the scandium thallium sulfide ScTl5S4 in C2/m, #12 was studied in rVV10, where its bulk modulus equals 28 GPa.
ordered Hg0.5Zn0.5S in Pmc21, #26 was studied in vdW-DF-C09, where its bulk modulus equals 69 GPa.
Within PBEsol, the titanium palladium silicide Ti2PdSi2 in P4/mbm, #127 is found to have a bulk modulus of 170 GPa.
Within AM05, the W-Ni compound WNi2 in P6/mmm, #191 is found to have a bulk modulus of 281 GPa.
the Pd-Au-Cu compound Pd4Au2Cu5 in C2/m, #12 was studied in EAM (force field), where its bulk modulus equals 146 GPa.
the Ti-Co compound Ti5Co in P63/mmc, #194 was studied in MEAM (force field) (remark: doubtful: it relaxed to a cell whose proportions differ from the given one's by over 8%), where its bulk modulus equals 122 GPa.
Within MACE-MPA-0 (machine-learned potential), the chromium zirconium tantalum carbide CrZrTaC3 in Imm2, #44 is found to have a bulk modulus of 262 GPa.
the Mg-Pt-Pd compound MgPt5Pd2 in I4/mmm, #139 was studied in PBEsol, where its bulk modulus equals 229 GPa.
Within r²SCAN, CsRbH2BrCl3 in C2 is found to have a bulk modulus of 13 GPa.
Within vdW-DF2, the zirconium cobalt germanide ZrCoGe in P4/nmm, #129 is found to have a bulk modulus of 123 GPa.
ordered Al0.5Ga0.5BiV2O8 in P1, #1 was studied in PET-MAD-S 1.6+D3(BJ) (machine-learned potential), where its bulk modulus equals 91 GPa.
Au3Ba6Sb2As in Immm, #71 was studied in r²SCAN, where its bulk modulus equals 36 GPa.
ordered Na0.5Li0.5MnCl3 in R3, #146 was studied in SevenNet-0 (machine-learned potential), where its bulk modulus equals 21 GPa.
WSb2S in C2/m, #12 was studied in PBEsol, where its bulk modulus equals 57 GPa.
Ti12C3ON2 in Cmm2, #35 was studied in PBEsol, where its bulk modulus equals 205 GPa.
the yttrium nickel telluride Y3NiTe in P21/m, #11 was studied in MACE-MPA-0 (machine-learned potential), where its bulk modulus equals 52 GPa.
the barium yttrium lithium selenide BaYLiSe3 in P21/m, #11 was studied in PET-OMAD-S (machine-learned potential), where its bulk modulus equals 41 GPa.
SnSi7GeC in Cm, #8 was studied in PBEsol, where its bulk modulus equals 93 GPa.
the cesium yttrium bromide CsY2Br7 in Cmmm, #65 was studied in PBEsol, where its bulk modulus equals 28 GPa.
the yttrium platinum silicide Y3Pt2Si3 in Cmcm, #63 was studied in MACE-MPA-0 (machine-learned potential), where its bulk modulus equals 100 GPa.
the Mn-Fe-Co compound MnFe3Co2 in Cmmm, #65 was studied in PET-OMat-S (machine-learned potential), where its bulk modulus equals 163 GPa.
Within PBEsol, the La-Zn-In compound La2Zn2In in P4/mbm, #127 is found to have a bulk modulus of 57 GPa.
Within PBEsol, the Sr-Pt-In compound SrPtIn in P213, #198 is found to have a bulk modulus of 52 GPa.
Within SevenNet-l3i5 (machine-learned potential), ordered Cu2ZnAl1.75Ga0.25 in Fmm2, #42 is found to have a bulk modulus of 103 GPa.